First-principles data

Boltzmann equation in r²SCAN run on tetragonal MgMnTe2 [P-4m2] (remark: without scattering by spins) finished: maximum-to-minimum directional phonon thermal conductivity ratio at room temperature from the r²SCAN functional = 1.08, r2SCAN phonon thermal conductivity κph in the direction of poorest heat conduction at room temperature = 12.2 W/(m·K), r2SCAN BTE lattice thermal conductivity at room temperature, averaged over x, y and z = 12.51 W/(m·K)
Boltzmann equation in r²SCAN run on Ba2CrTaO6 [P63/mmc] (remark: without scattering by spins) finished: maximum-to-minimum directional phonon thermal conductivity ratio at room temperature from the r²SCAN functional = 1.07, r2SCAN phonon thermal conductivity κph in the direction of poorest heat conduction at room temperature = 5.54 W/(m·K), r2SCAN BTE lattice thermal conductivity at room temperature, averaged over x, y and z = 5.80 W/(m·K)